PET-MAD-S 1.6 (machine-learned potential) gives cubic Ag1 Ca1 Y1 Zn1 in F-43m, no. 216 a Voigt–Reuss–Hill shear modulus of 29.70 GPa, an aggregate Young's modulus Y (VRH) of 74.61 GPa, a c11 of 82.76 GPa, a c12 of 35.10 GPa, a c44 of 34.41 GPa and a Poisson's ratio νH in the Hill approximation of 0.256.
GFN1-xTB (tight binding) gives tetragonal Al3 As2 P1 in I-4m2, no. 119 a Voigt–Reuss–Hill shear modulus of 31.26 GPa, an aggregate Young's modulus Y (VRH) of 81.36 GPa, a c11 of 118.1 GPa, a c12 of 32.20 GPa, a c13 of 54.67 GPa and a c33 of 95.31 GPa.
PBEsol gives trigonal As1 Ga6 P3 Sb2 in P3m1, no. 156 a Voigt–Reuss–Hill shear modulus of 40.40 GPa, an aggregate Young's modulus Y (VRH) of 100.9 GPa, a c11 of 126.7 GPa, a c12 of 39.75 GPa, a c13 of 32.61 GPa and a c33 of 140.7 GPa.
PET-OMat-S (machine-learned potential) gives tetragonal Fe1 Nb2 Ni1 Sn2 in I-42d, no. 122 a Voigt–Reuss–Hill shear modulus of 72.71 GPa, an aggregate Young's modulus Y (VRH) of 187.2 GPa, a c11 of 271.9 GPa, a c12 of 84.47 GPa, a c13 of 83.32 GPa and a c33 of 277.1 GPa.
PBEsol predicts that triclinic Ba2 Ga3 Sr1 in P-1, no. 2 has a Voigt–Reuss–Hill shear modulus of 10.58 GPa, an aggregate Young's modulus Y (VRH) of 27.19 GPa, a highest zone-center phonon frequency of the computed cell of 223.7 cm-1, a formation energy referenced to the R-3m phases of BaGa and SrGa of 0.556 meV per atom, a Poisson's ratio νH in the Hill approximation of 0.285 and a polycrystalline longitudinal elastic wave velocity vl of 2.819 km/s.
MACE-MPA-0 (machine-learned potential) predicts that rhombohedral Cs1 In1 S2 in R-3m, no. 166 has a Voigt–Reuss–Hill shear modulus of 19.74 GPa, an aggregate Young's modulus Y (VRH) of 51.46 GPa, a c11 of 67.02 GPa, a c12 of 34.58 GPa, a c13 of 24.75 GPa and a c33 of 91.80 GPa.
PET-OMat-S (machine-learned potential) predicts that trigonal C1 N5 V6 in P-3m1, no. 164 has a Voigt–Reuss–Hill shear modulus of 143.7 GPa, an aggregate Young's modulus Y (VRH) of 369.4 GPa, a c11 of 463.1 GPa, a c12 of 189.8 GPa, a c13 of 208.3 GPa and a c33 of 445.3 GPa.
PBEsol gives CsSnTe3 in P-1 a Voigt–Reuss–Hill shear modulus of 4.85 GPa, an aggregate Young's modulus Y (VRH) of 12.79 GPa, a highest zone-center phonon frequency of the computed cell of 195.4 cm-1, a Poisson's ratio νH in the Hill approximation of 0.318, a polycrystalline longitudinal elastic wave velocity vl of 1.876 km/s and a vt (polycrystal) of 0.970 km/s.
PET-OMAD-S (machine-learned potential) gives trigonal strontium arsenide in P-3m1, no. 164 a Voigt–Reuss–Hill shear modulus of 15.20 GPa, an aggregate Young's modulus Y (VRH) of 39.48 GPa, a c11 of 64.74 GPa, a c12 of 28.24 GPa, a c13 of 29.48 GPa and a c33 of 28.35 GPa.
PBEsol predicts that Ag4Au4Ge in I4/mmm has a Voigt–Reuss–Hill shear modulus of 26.70 GPa, an aggregate Young's modulus Y (VRH) of 75.15 GPa, a c11 of 185.8 GPa, a c12 of 96.22 GPa, a c13 of 122.9 GPa and a c33 of 163.2 GPa.
PET-OMat-S (machine-learned potential) predicts that tetragonal Ag1 Mg1 Si2 Sr1 in I-4m2, no. 119 has a Voigt–Reuss–Hill shear modulus of 43.86 GPa, an aggregate Young's modulus Y (VRH) of 105.4 GPa, a c11 of 109.8 GPa, a c12 of 24.50 GPa, a c13 of 34.13 GPa and a c33 of 126.7 GPa.
PBEsol gives monoclinic Bi1 K2 Sc1 Te4 in P2/m, no. 10 a Voigt–Reuss–Hill shear modulus of 17.62 GPa, an aggregate Young's modulus Y (VRH) of 44.23 GPa, a Poisson's ratio νH in the Hill approximation of 0.255, a polycrystalline longitudinal elastic wave velocity vl of 3.219 km/s, a vt (polycrystal) of 1.845 km/s and an elastic Debye temperature θD of 188.8 K.
PET-OMat-S (machine-learned potential) gives TaV4Mo3 in P4/mmm a Voigt–Reuss–Hill shear modulus of 31.31 GPa, an aggregate Young's modulus Y (VRH) of 89.41 GPa, a c11 of 247.2 GPa, a c12 of 216.1 GPa, a c13 of 158.6 GPa and a c33 of 297.6 GPa.
MACE-MPA-0 (machine-learned potential) gives cubic Cr4 Nb1 Ta1 in F-43m, no. 216 a Voigt–Reuss–Hill shear modulus of 72.88 GPa, an aggregate Young's modulus Y (VRH) of 196.0 GPa, a c11 of 296.8 GPa, a c12 of 167.2 GPa, a c44 of 78.81 GPa and a Poisson's ratio νH in the Hill approximation of 0.345.
EAM (force field) predicts that orthorhombic Ag1 Cu1 in Pmmn, no. 59 has a Voigt–Reuss–Hill shear modulus of 28.28 GPa, an aggregate Young's modulus Y (VRH) of 78.19 GPa, a Poisson's ratio νH in the Hill approximation of 0.382, a polycrystalline longitudinal elastic wave velocity vl of 3.946 km/s, a vt (polycrystal) of 1.722 km/s and an elastic Debye temperature θD of 235.2 K.
PET-OMat-S (machine-learned potential) gives Ti4CdC2P in P-6m2 a Voigt–Reuss–Hill shear modulus of 70.80 GPa, an aggregate Young's modulus Y (VRH) of 180.1 GPa, a c11 of 243.1 GPa, a c12 of 76.60 GPa, a c13 of 76.34 GPa and a c33 of 239.3 GPa.
SevenNet-l3i5 (machine-learned potential) predicts that monoclinic Be3 S2 Se4 Zn3 in Cm, no. 8 has a Voigt–Reuss–Hill shear modulus of 32.36 GPa, an aggregate Young's modulus Y (VRH) of 84.22 GPa, a Poisson's ratio νH in the Hill approximation of 0.301, a polycrystalline longitudinal elastic wave velocity vl of 5.136 km/s, a vt (polycrystal) of 2.740 km/s and an elastic Debye temperature θD of 339.4 K.
MACE-MPA-0+D3(BJ) (machine-learned potential) predicts that tetragonal Mg2 S4 Se1 Zn3 in I-4m2, no. 119 has a Voigt–Reuss–Hill shear modulus of 21.86 GPa, an aggregate Young's modulus Y (VRH) of 59.11 GPa, a c11 of 109.4 GPa, a c12 of 31.42 GPa, a c13 of 57.81 GPa and a c33 of 86.58 GPa.
LDA gives tetragonal Sn1 Te4 Zn2 in I-4, no. 82 a Voigt–Reuss–Hill shear modulus of 21.47 GPa, an aggregate Young's modulus Y (VRH) of 54.08 GPa, a c11 of 56.01 GPa, a c12 of 30.55 GPa and a c13 of 27.17 GPa.
MACE-MPA-0+D3(BJ) (machine-learned potential) predicts that monoclinic Ga4 In2 S1 Se2 Te3 in Cm, no. 8 has a Voigt–Reuss–Hill shear modulus of 9.95 GPa, an aggregate Young's modulus Y (VRH) of 25.72 GPa, a highest zone-center phonon frequency of the computed cell of 268.1 cm-1, a formation energy referenced to the Cm phases of InGa2Te2Se and InGa2S2Se of 19.73 meV per atom and a Poisson's ratio νH in the Hill approximation of 0.292.
PBEsol gives monoclinic Br3 Cl1 K1 Pd1 Rb1 in Pm, no. 6 a Voigt–Reuss–Hill shear modulus of 6.93 GPa, an aggregate Young's modulus Y (VRH) of 17.44 GPa, a highest zone-center phonon frequency of the computed cell of 307.0 cm-1, a formation energy referenced to the Pmmm phases of RbKPdBr4 and RbKPdCl4 of 0.933 meV per atom, a Poisson's ratio νH in the Hill approximation of 0.259 and a polycrystalline longitudinal elastic wave velocity vl of 2.436 km/s.
GFN1-xTB (tight binding) predicts that Al4NP3 in Amm2 has a Voigt–Reuss–Hill shear modulus of 34.62 GPa, an aggregate Young's modulus Y (VRH) of 89.52 GPa, a Poisson's ratio νH in the Hill approximation of 0.293, an empirical Vickers hardness estimate of 5.228 GPa, a polycrystalline longitudinal elastic wave velocity vl of 7.162 km/s and a vt (polycrystal) of 3.876 km/s.
PET-MAD-S 1.6 (machine-learned potential) predicts that orthorhombic Pt1 S4 Sn1 in Imma, no. 74 has a Voigt–Reuss–Hill shear modulus of 29.28 GPa, an aggregate Young's modulus Y (VRH) of 72.81 GPa, a Poisson's ratio νH in the Hill approximation of 0.243, a polycrystalline longitudinal elastic wave velocity vl of 3.975 km/s, a vt (polycrystal) of 2.316 km/s and an elastic Debye temperature θD of 271.3 K.
PET-OMat-S (machine-learned potential) predicts that monoclinic Ca1 Li2 Te4 Th1 in P2/m, no. 10 has a Voigt–Reuss–Hill shear modulus of 15.13 GPa, an aggregate Young's modulus Y (VRH) of 38.60 GPa, a Poisson's ratio νH in the Hill approximation of 0.276, a polycrystalline longitudinal elastic wave velocity vl of 2.995 km/s, a vt (polycrystal) of 1.667 km/s and an elastic Debye temperature θD of 177.2 K.
MACE-MPA-0 (machine-learned potential) gives InAsO3 in R3m a Voigt–Reuss–Hill shear modulus of 24.29 GPa, an aggregate Young's modulus Y (VRH) of 66.00 GPa, a c11 of 149.8 GPa, a c12 of 91.32 GPa, a c13 of 41.69 GPa and a c33 of 93.80 GPa.
PET-OMAD-S (machine-learned potential) predicts that cubic Bi1 Ga4 Sb3 in P-43m, no. 215 has a Voigt–Reuss–Hill shear modulus of 23.57 GPa, an aggregate Young's modulus Y (VRH) of 60.37 GPa, a highest zone-center phonon frequency of the computed cell of 207.4 cm-1, a formation energy referenced to the F-43m phases of GaSb and GaBi of 4.911 meV per atom, a Poisson's ratio νH in the Hill approximation of 0.281 and a polycrystalline longitudinal elastic wave velocity vl of 3.574 km/s.
MACE-MPA-0 (machine-learned potential) gives monoclinic Cd1 Cu2 Ge1 Se3 Te1 in Cm, no. 8 a Voigt–Reuss–Hill shear modulus of 17.49 GPa, an aggregate Young's modulus Y (VRH) of 46.86 GPa, a Poisson's ratio νH in the Hill approximation of 0.340, a polycrystalline longitudinal elastic wave velocity vl of 3.607 km/s, a vt (polycrystal) of 1.777 km/s and an elastic Debye temperature θD of 202.2 K.
PBEsol gives monoclinic Al1 Ga1 In3 Sb5 in Cm, no. 8 a Voigt–Reuss–Hill shear modulus of 23.79 GPa, an aggregate Young's modulus Y (VRH) of 60.88 GPa, a Poisson's ratio νH in the Hill approximation of 0.280, an empirical Vickers hardness estimate of 3.592 GPa, a polycrystalline longitudinal elastic wave velocity vl of 3.789 km/s and a vt (polycrystal) of 2.096 km/s.
MACE-MPA-0 (machine-learned potential) gives orthorhombic Co2 Ta3 W1 in Fmm2, no. 42 a Voigt–Reuss–Hill shear modulus of 83.00 GPa, an aggregate Young's modulus Y (VRH) of 225.6 GPa, a Poisson's ratio νH in the Hill approximation of 0.359, a polycrystalline longitudinal elastic wave velocity vl of 4.947 km/s, a vt (polycrystal) of 2.321 km/s and an elastic Debye temperature θD of 314.2 K.
PET-OMat-S (machine-learned potential) gives cubic In1 Ir4 Y1 in F-43m, no. 216 a Voigt–Reuss–Hill shear modulus of 39.54 GPa, an aggregate Young's modulus Y (VRH) of 111.3 GPa, a c11 of 219.0 GPa, a c12 of 190.1 GPa, a c44 of 75.40 GPa and a Poisson's ratio νH in the Hill approximation of 0.407.
PET-OMAD-S (machine-learned potential) predicts that trigonal Al2 Ga1 In3 N6 in P3m1, no. 156 has a Voigt–Reuss–Hill shear modulus of 69.97 GPa, an aggregate Young's modulus Y (VRH) of 182.6 GPa, a c11 of 249.8 GPa, a c12 of 110.0 GPa, a c13 of 93.20 GPa and a c33 of 313.2 GPa.
PET-OMat-S (machine-learned potential) gives cubic Al1 Ir1 Ti1 Zn1 in F-43m, no. 216 a Voigt–Reuss–Hill shear modulus of 47.33 GPa, an aggregate Young's modulus Y (VRH) of 129.7 GPa, a c11 of 183.1 GPa, a c12 of 157.7 GPa, a c44 of 104.7 GPa and a Poisson's ratio νH in the Hill approximation of 0.370.